Computed values

Q: What does r2SCAN give for Sc3Hf6Co2Ni6 (space group P-31m)?
A: The cell volume per atom is 16.5 Å^3/atom.